* Co3Fe8MnO16 (#115): PBE+U atomic volume 11.1 A^3/atom
* Al2NP (#156): B3LYP theoretical smallest direct gap 0.939 eV
* ordered Cd0.25Zn0.75S (#156): DFT-LDA (remark: without LO-TO splitting) highest optical phonon frequency at Γ 356 cm-1
* AlCoN2Ti4 (#187): LAK D(E) averaged from about 0.2 eV below to about 0.2 eV above EF 0.747 states/eV per atom
* CuO6Sr2Te (#225): MACE-MPA-0 (machine-learned potential) K0 116 GPa
* O4SiTi (#65): DFT-LDA (remark: doubtful) mean clamped-ion dielectric constant 5.789, long-wavelength refractive index n∞ averaged over polarisation directions 2.406
* C2HfSi (#156), -2% uniaxial deformation along [0001]: GGA-PBEsol atomic volume 12.9 A^3/atom
* GeN4Si2 (#6), +0.5% uniaxial deformation along [010]: GGA-PBE theoretical band gap 3.44 eV
* La4O4S3Te (#8), ε_biax = -0.5% in the (100) plane: GGA-PBE longest S bond length in the first coordination shell 2.435 Å, εzz (z normal to the (100) plane) 0.390 %
* ordered GeS0.25Se0.5Te0.25 (#6): DFT-LDA directionally averaged hole effective mass (harmonic mean) 0.517 mₑ
* Ag3Li4NaS4 (#215): GGA-PBE theoretical smallest direct gap 1.076 eV
* PdCo (R-3m), -2.25% biaxial strain in the (0001) plane: AM05 (remark: not the ground state) D(E) averaged from about 0.4 eV below to about 0.4 eV above EF 1.454 states/eV per atom, maximum spin magnetic moment on a single atom 1.899 Bohr magnetons [lab value: unstrained PdCo (phase not stated): ordered moment = 2 μB (for Co, neutron diffraction)]
* GaN3ScY (#156), same cell size and shape as YScInN3: GGA-PBEsol average nearest-neighbor distance 2.298 Å, average of the 6 shortest interatomic distances from the Ga site 2.272 Å
* Br4Ge3P4Zn3 (#44), same cell size and shape as Zn3Ge3P4Cl4: GGA-PBE average nearest-neighbor distance 2.439 Å, average distance from the Br site to its first coordination shell 2.760 Å
* B1 FLi, +1.6% uniaxial deformation along [001]: GGA-PBEsol effective mass of electrons 0.89 mₑ
* PtSe4Ti, 2D sheet, same cell size and shape as SnPtSe4: HSE03 electron affinity χ 5.24 eV
* Co3Cu (#166): EAM (force field) (remark: without LO-TO splitting) highest optical phonon frequency at Γ 309 cm-1
* Cd2PtZn (#123), ε = +2% along [001], all other strain components zero: GGA-PBE D(E) averaged from about 0.2 eV below to about 0.2 eV above EF 0.347 states/eV per atom, avg. Fermi velocity vF 9.695 10⁵ m/s
* Mg2O6SnTi (#146): LDA+U theoretical smallest direct gap 3.307 eV
* GaInO3 (#8), ε_biax = -0.8% in the (010) plane: HSE06+D4 theoretical smallest direct gap 3.236 eV [lab value: unstrained GaInO3 (β-Ga2O3 type, C2/m): band gap = 3.3 eV (approximate)]
* ordered In0.75Ga0.25Se, 2D sheet, under an in-plane biaxial strain of +1%: HSE06@PBE theoretical smallest direct gap 2.284 eV
* ordered W0.5Mo0.5N (#156), ε_biax = -3% in the (0001) plane: PET-MAD-S 1.6 (machine-learned potential) atomic volume 11.5 A^3/atom
* BaH6Hf (#12): DFT-LDA average of the 8 shortest interatomic distances from the Ba site 2.486 Å
* As2NaO7V (#5): r²SCAN maximum spin magnetic moment on a single atom 1.840 Bohr magnetons
* Hf3N6Ti2Zr (#2): GGA-PBEsol (remark: doubtful: it relaxed to a cell whose proportions differ from the given one's by over 8%) Debye temperature from elastic constants 609.3 K
* MnMoNi2 (#123): WC (remark: not the ground state; doubtful: it includes the strain energy of another functional's geometry) formation energy from the elements 0.04 eV per atom
* GaAlSbBi (P3m1), -0.75% biaxial strain in the (0001) plane: GGA-PBE strain energy per atom 1.151 meV per atom, ⟨σ∥⟩ (tension positive) -0.753 GPa
* ordered Ta0.5Nb0.5P (#44), ε_biax = -3% in the (010) plane: GGA-PBEsol cell length a 3.208 Å, b-axis length 3.412 Å, cell length c 10.96 Å, crystal density 9.300 g/cm³, average nearest-neighbor distance 2.485 Å, minimum first-shell distance around P 2.466 Å
* Se2V, 2D sheet, same cell size and shape as MoSe2: GGA-PBEsol net magnetization 0.33 μB/atom
* RuNiCuAl (P4mm), -2% uniaxial strain along [001]: RPBE D(E) averaged from about 0.2 eV below to about 0.2 eV above EF 1.080 states/eV per atom, avg. Fermi velocity vF 2.436 10⁵ m/s, strain energy per atom 1.574 meV per atom, stress along the uniaxial loading direction (positive for tension) -2.061 GPa
* ordered Ba0.5Sr0.5ZrO3 (#225), ε_biax = +1.6% in the (111) plane: GLLB-SC theoretical band gap 6.07 eV
* ordered Ga0.25Al0.75Sb (#115): DFT-LDA arithmetic mean of the Voigt and Reuss shear moduli 30.54 GPa, Hill Young's modulus EH 77.58 GPa, elastic stiffness coefficient c11 103.0 GPa, elastic stiffness coefficient c12 23.93 GPa, elastic stiffness coefficient c13 42.09 GPa